Calculated properties

H3PO4 attack on a TaO(OH)2-OTaO(OH)2 cluster representing Ta2O5 with Ta–O bond rupture in aqueous medium, 4 further explicit waters, etchant at 1 mol/L, a path on which the metal first binds the new group by ωB97M-V/C-PCM//B3LYP-D4 (remark: this method missed its lab check; the metal has fewer neighbors than in many solids, so may react far more easily than its film; the metal may hold too few waters; ωB97M-V's barriers on metals are below measured ones; forms with a further bridge, which can be much lower, were left out) -> maximum Gibbs energy rise from the reactants or any minimum to a later transition state at 25 °C 76.4 kJ/mol, log10 of the Eyring rate constant per bond (s⁻¹) at 25 °C and 1 M etchant -0.6
Si-O scission by HF(aq) + H3O⁺(aq) in SiF3-OZr(OH)3 (Zr silicate cluster), 3 further explicit waters, etchant at 1 mol/L, its parts already together, associative path by ωB97M-V/C-PCM//B3LYP-D4 (remark: this method missed its lab check; the metal has fewer neighbors than in many solids, so may react far more easily than its film; the metal may hold too few waters; forms with a further bridge, which can be much lower, were left out) -> maximum Gibbs energy rise from the reactants or any minimum to a later transition state at 25 °C 35.9 kJ/mol, decadic logarithm of the Eyring–Polanyi rate per bond in s⁻¹ at 25 °C with the pre-formed etchant complex at 1 mol dm⁻³ 6.5
Si-O bond breaking by H2O in the water-solvated SiF3-OSiH3 cluster model of SiO2, 4 further explicit waters, in pure water, an alternative to the lowest path found, associative path by LC-ωPBE-D3(BJ)/SMD//B3LYP-D4 (remark: this method missed its lab check) -> maximum Gibbs energy rise from the reactants or any minimum to a later transition state at 25 °C 38.0 kJ/mol
Si-O bond rupture in Si(OH)3-OH induced by OH⁻ in aqueous solution, no further explicit waters, etchant at 1 mol/L, associative path by DLPNO-CCSD(T)/CBS//B3LYP-D4 plus ωB97M-V/SMD solvation (remark: this method missed its lab check; with so few waters the barrier may be far off) -> maximum Gibbs energy rise from the reactants or any minimum to a later transition state at 25 °C 58.5 kJ/mol, log10 of the Eyring rate constant per bond (s⁻¹) at 25 °C and 1 M etchant 2.5
Si–C bond cleavage of Si(OH)F2–CH2SiH3, a SiC/SiCO cluster model, by two HF in aqueous solution, 3 further explicit waters, etchant at 1 mol/L, its parts already together, a second alternative to the lowest path found, associative path by LC-ωPBE-D3(BJ)/SMD//B3LYP-D4 (remark: this method missed its lab check) -> maximum Gibbs energy rise from the reactants or any minimum to a later transition state at 25 °C 149.5 kJ/mol
acidic Al–P hydrolysis (cluster: Al(OH)2(H2O)-PH2, model for: AlP, etchant: aq. H3O⁺), 3 further explicit waters, etchant at 1 mol/L, hydrolysis by DLPNO-CCSD(T)/CBS//B3LYP-D4 plus ωB97M-V/SMD solvation (remark: this method missed its lab check; the metal has fewer neighbors than in many solids, so may react far more easily than its film; the metal may hold too few waters; ωB97M-V's barriers on metals are below measured ones) -> maximum Gibbs energy rise from the reactants or any minimum to a later transition state at 25 °C 40.4 kJ/mol, log10 of the Eyring rate constant per bond (s⁻¹) at 25 °C and 1 M etchant 5.7
Si-H bond oxidation by H2O2 together with F⁻ in water, with the Si(SiH3)F2-H cluster representing silicon, 3 further explicit waters, etchant at 1 mol/L, its parts already together, multistep oxidation by r²SCAN-D4/SMD//B3LYP-D4 (remark: this method missed its lab check) -> activation free energy at 25 °C (largest rise from the reactants or any earlier minimum, on or off the pathway) 43.0 kJ/mol, decadic logarithm of the Eyring–Polanyi rate per bond in s⁻¹ at 25 °C with the pre-formed etchant complex at 1 mol dm⁻³ 5.3
acid hydrolysis of the Si–N bond in the silicon nitride cluster model SiF3-NHSiH3 by H3O⁺ in aqueous solution, 2 further explicit waters, etchant at 1 mol/L, an alternative to the lowest path found, associative path by ωB97M-V/SMD//B3LYP-D4 (remark: this method missed its lab check; ωB97M-V's Si-N barriers are far below those from measured etch rates) -> maximum Gibbs energy rise from the reactants or any minimum to a later transition state at 25 °C 53.5 kJ/mol
oxidative attack of aqueous ClO⁻ on the Si–Ge bond of the Si(GeH3)3–GeH3 cluster model of SiGe, 3 further explicit waters, etchant at 1 mol/L, one-step oxidation by ωB97M-V/SMD//B3LYP-D4 (remark: this method missed its lab check; only the oxidant's O transfer was searched, and its Cl transfer may be much faster; ωB97M-V's barriers for Ge and SiGe are far above those from measured etch rates) -> maximum Gibbs energy rise from the reactants or any minimum to a later transition state at 25 °C 74.8 kJ/mol, log10 of the Eyring rate constant per bond (s⁻¹) at 25 °C and 1 M etchant -0.3, log k_2 (Eyring, per bond, k_2 in M⁻¹ s⁻¹, 25 °C, infinite dilution) -0.3
Si-Ge bond breaking by H2O in the water-solvated Si(OH)3-Ge(GeH3)3 cluster model of SiGe, 3 further explicit waters, in pure water, an alternative to the lowest path found, associative path by r²SCAN-D4/SMD//B3LYP-D4 (remark: this method missed its lab check; ωB97M-V's barriers for Ge and SiGe are far above those from measured etch rates) -> maximum Gibbs energy rise from the reactants or any minimum to a later transition state at 25 °C 59.9 kJ/mol
reaction of the silicon oxynitride model cluster Si(OH)3-OSi(NH2)3 with HF and H3O⁺ in water to break the Si–O bond, 3 further explicit waters, etchant at 1 mol/L, its parts already together, an alternative to the lowest path found, associative path by r²SCAN-D4/SMD//B3LYP-D4 (remark: this method missed its lab check) -> maximum Gibbs energy rise from the reactants or any minimum to a later transition state at 25 °C 34.8 kJ/mol
B–N bond cleavage in B(NH2)2–NHB(NH2)2 (cluster model of BN) by aqueous HF, 3 further explicit waters, etchant at 1 mol/L, associative path by DLPNO-CCSD(T)/CBS//B3LYP-D4 plus ωB97M-V/SMD solvation (remark: this method missed its lab check; probably overstates the barrier, as another protonated group would leave first) -> maximum Gibbs energy rise from the reactants or any minimum to a later transition state at 25 °C 43.9 kJ/mol, log10 of the Eyring rate constant per bond (s⁻¹) at 25 °C and 1 M etchant 5.1
the aqueous cleavage of the Si-H bond of SiH(GeH3)(OH)-H (a cluster model of SiGe) by water, 3 further explicit waters, in pure water, an alternative to the lowest path found, direct path with no adduct by DLPNO-CCSD(T)/CBS//B3LYP-D4 plus ωB97M-V/SMD solvation (remark: this method missed its lab check) -> maximum Gibbs energy rise from the reactants or any minimum to a later transition state at 25 °C 120.5 kJ/mol
scission by aqueous HF2⁻ of the Mo–N bond in a MoO2(OH)-NHMoO2OH cluster modeling the oxidized surface of molybdenum nitride, 3 further explicit waters, etchant at 1 mol/L, an alternative to the lowest path found, a path on which the metal first binds the new group by LC-ωPBE-D3(BJ)/SMD//B3LYP-D4 (remark: this method missed its lab check; the metal has fewer neighbors than in many solids, so may react far more easily than its film; the metal may hold too few waters; ωB97M-V's barriers on metals are below measured ones; forms with a further bridge, which can be much lower, were left out) -> maximum Gibbs energy rise from the reactants or any minimum to a later transition state at 25 °C 35.4 kJ/mol
aqueous cleavage of the Ge-Ge bond of GeH-Ge at a corner of a ten-atom germanium cage capped with H, as on a (111) face (a cluster model of germanium), by HF2⁻, 3 further explicit waters, etchant at 1 mol/L, direct path with no adduct by PBE0-D3(BJ)/SMD//B3LYP-D4 (remark: this method missed its lab check; rough, as its top isn't a saddle; ωB97M-V's barriers for Ge and SiGe are far above those from measured etch rates) -> maximum Gibbs energy rise from the reactants or any minimum to a later transition state at 25 °C 160.9 kJ/mol, log10 of the Eyring rate constant per bond (s⁻¹) at 25 °C and 1 M etchant -15.4
the aqueous cleavage of the Si-O bond of Si(OSiH3)F2-OSiH3 (a cluster model of SiO2) by acid hydrolysis with H3O⁺, 1 further explicit water, etchant at 1 mol/L, associative path by ωB97M-V/SMD//B3LYP-D4 (remark: this method missed its lab check; with so few waters the barrier may be far off) -> maximum Gibbs energy rise from the reactants or any minimum to a later transition state at 25 °C 105.3 kJ/mol, log10 of the Eyring rate constant per bond (s⁻¹) at 25 °C and 1 M etchant -5.7, log k_2 (Eyring, per bond, k_2 in M⁻¹ s⁻¹, 25 °C, infinite dilution) -5.7
aqueous cleavage of the Ge-O bond of Ge(GeH3)3-OGeH3 (a cluster model of germanium's native oxide) by H2O2 (keeping its O-O bond), 3 further explicit waters, etchant at 1 mol/L, an alternative to the lowest path found, associative path by LC-ωPBE-D3(BJ)/SMD//B3LYP-D4 (remark: this method missed its lab check; rough, as a constrained structure stands in for a saddle) -> maximum Gibbs energy rise from the reactants or any minimum to a later transition state at 25 °C 112.5 kJ/mol
wet-etch step in which aqueous OH⁻ breaks the In-P bond of the InP cluster model In(OH)2(H2O)-PH2, 1 further explicit water, etchant at 1 mol/L, hydrolysis by ωB97M-V/SMD//B3LYP-D4 (remark: this method missed its lab check; the metal has fewer neighbors than in many solids, so may react far more easily than its film; the metal may hold too few waters; with so few waters the barrier may be far off; ωB97M-V's barriers on metals are below measured ones) -> maximum Gibbs energy rise from the reactants or any minimum to a later transition state at 25 °C 104.4 kJ/mol, log10 of the Eyring rate constant per bond (s⁻¹) at 25 °C and 1 M etchant -5.5
scission of the Si-N bond of Si(NH2)2(OH)-NHSiH3 (a Si3N4 model cluster) by HF2⁻ in aqueous solution, 4 further explicit waters, etchant at 1 mol/L, an alternative to the lowest path found, associative path by ωB97M-V/C-PCM//B3LYP-D4 (remark: this method missed its lab check; ωB97M-V's Si-N barriers are far below those from measured etch rates) -> maximum Gibbs energy rise from the reactants or any minimum to a later transition state at 25 °C 87.1 kJ/mol
aqueous cleavage of the Ti-N bond of Ti(NH2)3-NHTi(NH2)3 (a cluster model of a nitrogen-rich nitride of Ti) by HF2⁻, 3 further explicit waters, etchant at 1 mol/L, an alternative to the lowest path found, a path on which the metal first binds the new group by LC-ωPBE-D3(BJ)/SMD//B3LYP-D4 (remark: this method missed its lab check; the metal has fewer neighbors than in many solids, so may react far more easily than its film; the metal may hold too few waters; ωB97M-V's barriers on metals are below measured ones; forms with a further bridge, which can be much lower, were left out) -> maximum Gibbs energy rise from the reactants or any minimum to a later transition state at 25 °C 61.1 kJ/mol
acid hydrolysis of the Si–N bond in the silicon nitride cluster model SiF3-N(SiH3)2 by H3O⁺ in aqueous solution, 6 further explicit waters, etchant at 1 mol/L, associative path by ωB97M-V/SMD//B3LYP-D4 (remark: this method missed its lab check; probably too high, as the hydronium must stay beside the bond; ωB97M-V's Si-N barriers are far below those from measured etch rates) -> maximum Gibbs energy rise from the reactants or any minimum to a later transition state at 25 °C 37.9 kJ/mol, log10 of the Eyring rate constant per bond (s⁻¹) at 25 °C and 1 M etchant 6.1, log k_2 (Eyring, per bond, k_2 in M⁻¹ s⁻¹, 25 °C, infinite dilution) 6.1
the aqueous cleavage of the Nb-N bond of NbO(OH)2-NHNbO(OH)2 (a cluster model of the oxidised surface of a nitride of Nb) by H2O2 (keeping its O-O bond), 3 further explicit waters, etchant at 1 mol/L, an alternative to the lowest path found, a path on which the metal first binds the new group by ωB97M-V/C-PCM//B3LYP-D4 (remark: this method missed its lab check; the metal has fewer neighbors than in many solids, so may react far more easily than its film; the metal may hold too few waters; ωB97M-V's barriers on metals are below measured ones; forms with a further bridge, which can be much lower, were left out) -> maximum Gibbs energy rise from the reactants or any minimum to a later transition state at 25 °C 36.3 kJ/mol
F⁻-assisted Ge–Si bond oxidation by H2O2 in water for the Ge(OH)3-SiH3 cluster model of SiGe, 3 further explicit waters, etchant at 1 mol/L, its parts already together, an alternative to the lowest path found, multistep oxidation by ωB97M-V/SMD//B3LYP-D4 (remark: this method missed its lab check; ωB97M-V's barriers for Ge and SiGe are far above those from measured etch rates) -> maximum Gibbs energy rise from the reactants or any minimum to a later transition state at 25 °C 89.3 kJ/mol
aqueous-phase reaction of the HF2⁻ anion with the cyclic silicon nitride cluster SiF2NH(SiH2NH)3 that breaks the Si–N bond of SiF2-NH, 3 further explicit waters, etchant at 1 mol/L, an alternative to the lowest path found, associative path by ωB97M-V/C-PCM//B3LYP-D4 (remark: this method missed its lab check; ωB97M-V's Si-N barriers are far below those from measured etch rates) -> maximum Gibbs energy rise from the reactants or any minimum to a later transition state at 25 °C 38.9 kJ/mol
wet-etch step in which aqueous HF2⁻ breaks the Al-N bond of the AlN cluster model Al(NH2)2(NH3)-NHAl(NH2)2(NH3), 3 further explicit waters, etchant at 1 mol/L, a path on which the metal first binds the new group by r²SCAN-D4/SMD//B3LYP-D4 (remark: this method missed its lab check; the metal has fewer neighbors than in many solids, so may react far more easily than its film; the metal may hold too few waters; ωB97M-V's barriers on metals are below measured ones; forms with a further bridge, which can be much lower, were left out) -> maximum Gibbs energy rise from the reactants or any minimum to a later transition state at 25 °C 45.3 kJ/mol, log10 of the Eyring rate constant per bond (s⁻¹) at 25 °C and 1 M etchant 4.9
aqueous Sn(OH)-OSnOH + H2O2 reaction (Sn–O cleaved, etchant O–O bond preserved, SnO cluster model), 3 further explicit waters, etchant at 1 mol/L, a second alternative to the lowest path found, a path on which the metal first binds the new group by ωB97M-V/SMD//B3LYP-D4 (remark: this method missed its lab check; the metal has fewer neighbors than in many solids, so may react far more easily than its film; the metal may hold too few waters; ωB97M-V's barriers on metals are below measured ones; forms with a further bridge, which can be much lower, were left out) -> maximum Gibbs energy rise from the reactants or any minimum to a later transition state at 25 °C 43.1 kJ/mol
HF2⁻-mediated scission of the Si-Si σ bond in SiF3-SiH2CH3 in water (cluster model of carbon-doped silicon), 3 further explicit waters, etchant at 1 mol/L, associative path by PBE0-D3(BJ)/SMD//B3LYP-D4 (remark: this method missed its lab check) -> maximum Gibbs energy rise from the reactants or any minimum to a later transition state at 25 °C 88.9 kJ/mol, log10 of the Eyring rate constant per bond (s⁻¹) at 25 °C and 1 M etchant -2.8
aqueous scission of the tin–oxygen bond in SnF3-OSn(OH)3 (a molecular model for SnO2) by HF in the presence of H3O⁺, 3 further explicit waters, etchant at 1 mol/L, its parts already together, a path on which the metal first binds the new group by ωB97M-V/C-PCM//B3LYP-D4 (remark: this method missed its lab check; the metal has fewer neighbors than in many solids, so may react far more easily than its film; the metal may hold too few waters; ωB97M-V's barriers on metals are below measured ones; forms with a further bridge, which can be much lower, were left out) -> maximum Gibbs energy rise from the reactants or any minimum to a later transition state at 25 °C 49.2 kJ/mol, decadic logarithm of the Eyring–Polanyi rate per bond in s⁻¹ at 25 °C with the pre-formed etchant complex at 1 mol dm⁻³ 4.2
the aqueous cleavage of the Si-Si bond of SiH2(SiH3)-SiH3 (a cluster model of silicon) by HF, 6 further explicit waters, etchant at 1 mol/L, associative path by LC-ωPBE-D3(BJ)/SMD//B3LYP-D4 (remark: this method missed its lab check) -> maximum Gibbs energy rise from the reactants or any minimum to a later transition state at 25 °C 118.3 kJ/mol, log10 of the Eyring rate constant per bond (s⁻¹) at 25 °C and 1 M etchant -7.9
acidic Ge–Si hydrolysis (cluster: GeH(SiH3)2-SiH3, model for: SiGe, etchant: aq. H3O⁺), 3 further explicit waters, etchant at 1 mol/L, direct path with no adduct by ωB97M-V/SMD//B3LYP-D4 (remark: this method missed its lab check; ωB97M-V's barriers for Ge and SiGe are far above those from measured etch rates) -> maximum Gibbs energy rise from the reactants or any minimum to a later transition state at 25 °C 208.5 kJ/mol, log10 of the Eyring rate constant per bond (s⁻¹) at 25 °C and 1 M etchant -23.7, log k_2 (Eyring, per bond, k_2 in M⁻¹ s⁻¹, 25 °C, infinite dilution) -23.7
scission of the Si-N bond of Si(OH)3-NHSi(NH2)3 (a Si3N4 model cluster) by OH⁻ in aqueous solution, 3 further explicit waters, etchant at 1 mol/L, an alternative to the lowest path found, associative path by r²SCAN-D4/SMD//B3LYP-D4 (remark: this method missed its lab check; ωB97M-V's Si-N barriers are far below those from measured etch rates) -> maximum Gibbs energy rise from the reactants or any minimum to a later transition state at 25 °C 47.5 kJ/mol
HF attack on a ScCl2(H2O)-OSc(OH)2(H2O) cluster representing Sc2O3 with Sc–O bond rupture in aqueous medium, 3 further explicit waters, etchant at 1 mol/L, a path on which the metal first binds the new group by PBE0-D3(BJ)/SMD//B3LYP-D4 (remark: this method missed its lab check; the metal has fewer neighbors than in many solids, so may react far more easily than its film; the metal may hold too few waters; ωB97M-V's barriers on metals are below measured ones; forms with a further bridge, which can be much lower, were left out) -> maximum Gibbs energy rise from the reactants or any minimum to a later transition state at 25 °C 48.5 kJ/mol, log10 of the Eyring rate constant per bond (s⁻¹) at 25 °C and 1 M etchant 4.3